Task: estimate the HSE06 result for ordered InP0.8Sb0.2 [I-4].
Answer: cell length a 9.519 Å, lattice parameter c 6.030 Å, calculated density 4.982 g/cm^3, ⟨d_NN⟩ 2.582 Å and avg. distance from In to its 4 NNs 2.612 Å